formula  space group  case  functional  ε$_⊥$ (normal to the (0001) plane) [%]
In$_4$SSe$_2$Te  R3m  (0001) plane strained biaxially by -0.75%  PBE+D3(BJ)  0.581
Fe2CoNi2  R-3m  +1.5% biaxial strain in the (0001) plane  GGA-PBEsol  -0.806
CNZr$_3$  R3c  (0001) plane strained biaxially by +1%  GGA-PBEsol  -0.656
SSeW  P-3m1  (0001) plane strained biaxially by -1.2%  PBE+D3(BJ)  0.443
Ru4GeSi3  R3  -1.5% biaxial strain in the (0001) plane  r²SCAN  0.973
AsBrGa$_2$  R3m  (0001) plane strained biaxially by +0.5%  rev-vdW-DF2  -0.357
silica  P6$_2$22  (0001) plane strained biaxially by +2.4%  GGA-PBEsol  -2.943
Mo3ReS4Se4  P3m1  under biaxial strain of +2% in the (0001) plane  PBE+D3(BJ)  -1.100